Simulation summary

formula; space group; system; method; remark; result
CuLa₂Si₂Zn; P6̄m2; (112̄0) surface, slab thickness = 6.2 Å; DFT-HSE06; -; density of electronic states g(E) within roughly 0.2 eV on either side of the Fermi level 0.458 states/eV per atom
Mg3Pt3Zn2; P63/mcm; Hg substituting for Zn, 1 in 8; DFT-PBEsol; -; density of electronic states g(E) within roughly 0.4 eV on either side of the Fermi level 0.353 states/eV per atom
BrPoSc; Pmmn; freestanding sheet, 1 layer thick; HSE06+D3; -; calculated electronic band gap 0.94 eV
ordered Ni₅Si₀.₅Ge₀.₅; P1̄; -; DFT-PBEsol; -; "density of electronic states g(E) within roughly 0.4 eV on either side of the Fermi level 1.343 states/eV per atom; spin polarization around the Fermi energy -7.24 %; largest local spin magnetic moment μ_spin 0.101 μB; mixing enthalpy with respect to C2/m Ni₅Si and C2/m Ni₅Ge 1.059 meV/atom"
GeTe; -; sheet; rev-vdW-DF2; -; ionization energy 4.84 eV
Pb₄SSe₄Sn; C2/m; (010) surface, slab thickness = 6.4 Å; DFT-r2SCAN; -; work function Φ 3.93 eV
Ag₃La₅; P4/mmm; yttrium dopant on a lanthanum site (next to 8 Ag and 6 La), 1/20 substitution; DFT-r2SCAN; -; density of electronic states g(E) within roughly 0.4 eV on either side of the Fermi level 1.139 states/eV per atom
CoSc₅Zn₄; P4/mmm; aluminum dopant on a zinc site (8-fold site), 1/16 substitution; PET-OMat-S (machine-learned potential); -; energy of substitution -0.14 eV
Y8As4PSe3; R-3m; neutral Se vacancy, 32-atom cell, from the pure elements; DFT-PBEsol; -; defect formation enthalpy ΔHf 4.29 eV
MgTaGe; -; (001) film, about 14 Å thick (on the ordered crystal's own axes), with Cd for the outermost Mg; DFT-HSE06; -; work function Φ 4.49 eV
AlGa₂Ru₃; Cmmm; -; PET-OMAD-S (machine-learned potential); -; formation energy per atom -0.42 eV per atom
TaNbCrFe; P4mm; (110) surface, 8.6 Å film; DFT-r2SCAN; -; E_surf 2.54 J/m^2
Mg3ZnO4; P4/nmm; (100) surface, 4.5 Å film; r²SCAN+rVV10; -; electron affinity 3.37 eV
Mg₅O₆V; C2/m; neutral fluorine in an interstitial position, 36-atom simulation cell, with respect to the elemental phases; DFT-r2SCAN; -; defect formation enthalpy ΔHf 0.01 eV
CdHg₂Se₂Te₃Zn₂; P1; -; DFT-PBEsol; -; formation energy per atom -0.32 eV per atom
InIr₂Sc₄; R3̄m; palladium dopant on an iridium site, 1/8 substitution; DFT-HSE06; -; energy of substitution 0.38 eV
Mo₇Nb; R3̄m; scandium dopant on a niobium site, 1/4 substitution; DFT-HSE06; -; energy of substitution 0.70 eV
A15 Nb₃Sn; -; platinum dopant on a tin site, 1/8 substitution; BEEF-vdW; doubtful: it includes the strain energy of another functional's geometry; energy of substitution -0.75 eV
ordered Sn₀.₂₅Ge₀.₇₅; Cm; phosphorus dopant on a germanium site (site 4 of 12), 1/36 substitution; r²SCAN+SOC; -; density of electronic states g(E) within roughly 0.4 eV on either side of the Fermi level 0.106 states/eV per atom
Hf₂N₆Sc₃Zr; C2/m; (010) surface, slab thickness = 4.8 Å; TM; -; density of electronic states g(E) within roughly 0.2 eV on either side of the Fermi level 0.528 states/eV per atom
KPZn; P6₃/mmc; (112̄0) surface, slab thickness = 6.1 Å; DFT (LDA); -; electron affinity 3.21 eV
Mn₂Ni₄Zn₃; C2/m; (001) surface, slab thickness = 22.1 Å; DFT-HSE06; doubtful; work function Φ 3.98 eV
CaF₈LiU; I4̄; tungsten dopant on a uranium site, 1/4 substitution; DFT-PBEsol; -; "calculated widest DOS gap near the Fermi level EF 3.303 eV; calculated energy gap between occupied and unoccupied states 0.000 eV"
CaIr₄Si₂; P4₂/mnm; -; rev-vdW-DF2; -; density of electronic states g(E) within roughly 0.4 eV on either side of the Fermi level 0.636 states/eV per atom